First-principles data

Formula; System; Theory; Remark; Relative energy of the parent bulk polymorph, referenced to bulk monoclinic P21/c [meV per cation]
antipolar o-ZrO2 (001) film (Pbca, freestanding, 4 cation layers thick); indexed on a 10.1 × 5.3 × 5.1 Å cell, bare; PBEsol on r2SCAN+rVV10 geometries; not checked against measurements; 41.0
a free-standing (011) film of 5 cation layers cut from polar orthorhombic (Pmn21) HfO2; indexed on a 3.4 × 5.1 × 3.8 Å cell, with 4 H2O taken up on each face per 43 Å² cell, faces named by its polarization as cut; r2SCAN on r2SCAN+rVV10 geometries; not checked against measurements; 125.0
a free-standing (100) film of 8 cation layers cut from tetragonal (P42/nmc) Hf0.5Zr0.5O2; indexed on a 3.6 × 3.6 × 5.2 Å cell, Hf and Zr in alternate planes, with 3 × (O replaced by NH) on each face per 37 Å² cell; LDA on r2SCAN+rVV10 geometries; not checked against measurements; 84.5